Computed values

Crystal  Space group  Case  Method  Remark  Top optical phonon [cm-1]
InAl₃O₆  Pm  -  SevenNet-l3i5 (machine-learned potential)  without LO-TO splitting  1093
In₂Al₃P₂As₃  R3m  at 2 GPa  DFT (PBEsol)  without LO-TO splitting  436